Within HSE06, Al2Ca3As4 (space group Pnnm, No. 58) is found to have a theoretical direct band gap of 1.42 eV.
V4BS8 (space group F-43m, No. 216) was studied in r²SCAN, where its total magnetic moment per atom equals 0.38 Bohr magnetons per atom.
Mn5Co2S8 (space group Cm, No. 8) was studied in r²SCAN, where its modulus of rigidity equals 14 GPa and its modulus of elasticity equals 39 GPa.
ordered Ba0.5Ca0.5B2C2 (space group P4/mbm, No. 127) was studied in r²SCAN, where its total magnetic moment per atom equals 0.00 Bohr magnetons per atom.
lithium hydride (space group F-43m, No. 216) was studied in HSEsol, where its E_f equals -0.42 eV/atom. When LiH (NaCl type, Fm-3m) is measured, the formation enthalpy is -91 kJ/mol, or -0.472 eV/atom (298 K).
BiCo5Ti (space group P6_3mc, No. 186) was studied in r²SCAN, where its volume per atom equals 13.8 Å3/atom.
NbSc3Ag6NdKO12 (space group P312, No. 149) was studied in TASK (remark: 4f levels left out), where its theoretical VBM–CBM gap equals 2.68 eV.
Within r²SCAN+rVV10, Sc2Te2Se (space group Fdd2) is found to have a density of 5.07 g/cm3.
MoB2O6 (space group Pmn2_1, No. 31) was studied in AFQMC on cohesion (with the RPA's size correction), where its AFQMC cohesive energy equals 6.09 eV/atom and its correlation fraction of the cohesive energy (E_coh^corr/E_coh) equals 40 %.
Ir2TiBa4O12 (space group R-3m, No. 166) was studied in r²SCAN, where its density equals 6.82 g/cm3, its decomposition energy ΔE_d (compound minus competing phases) equals 66 meV/atom and its cohesive energy E_c equals 5.46 eV/atom.
Within HSE06+D3, Cu2OsTi8Te (space group Pmmm, No. 47) is found to have a total magnetic moment per atom of 0.00 Bohr magnetons per atom.
Within r²SCAN, ordered Sc0.5In0.5N (space group Pna2_1, No. 33) is found to have an E_f of -0.99 eV/atom.
Within r²SCAN+rVV10, Fe2NbSb (space group Pmn21) (no spin) is found to have a density of 9.34 g/cm3, a cohesive energy E_c of 4.48 eV/atom and a density of states at the Fermi level of 0.468 per eV per atom.
CuPd3Ni2 (space group P4mm, No. 99) was studied in r²SCAN, where its modulus of rigidity equals 66 GPa and its modulus of elasticity equals 177 GPa.
Within HSE06, InZn2AgSe4 (space group I-42m, No. 121) is found to have a theoretical direct band gap of 1.53 eV.
FeMnB(131) (space group Cmcm, No. 63) was studied in r²SCAN, where its γ_surf equals 2.44 J/m2.
ZrAl2O5 (space group Pbam, No. 55) was studied in r²SCAN, where its total magnetic moment per atom equals 0.00 Bohr magnetons per atom.
Pd13Ni3Te2 (space group C2/m, No. 12) was studied in r²SCAN, where its volume per atom equals 15.2 Å3/atom.
CuFeVO5 (space group Pnma) was studied in r²SCAN, where its volume per atom equals 12.1 Å3/atom.
Within r²SCAN, YMnAlSi2 (space group P-3m1) is found to have a total magnetic moment per atom of 0.00 Bohr magnetons per atom.
FeThSi3 (space group I4mm, No. 107) was studied in r²SCAN, where its bulk elastic modulus equals 135 GPa.
HfCuF2 (space group I4/mmm, No. 139) was studied in r²SCAN (remark: the magnetic order is undecided), where its largest atomic magnetic moment equals 0.03 Bohr magnetons, its magnetization equals 0.03 T and its magnitude of the spin polarisation P at the Fermi energy equals 10 %.
Within r²SCAN+DMFT at 600 K with a fixed double counting, Y3Co6Al2 (space group Im-3m) (double counting: fixed, bands: r2scan, kelvin: 600) is found to have a minimum of the magnetic-ion character at the VBM and at the CBM (DMFT, 0 if gapless or if the gap is set by a wide band) of 0.00 %.
Si3As16 (space group I-42d, No. 122) was studied in HSE06, where its theoretical VBM–CBM gap equals 2.54 eV.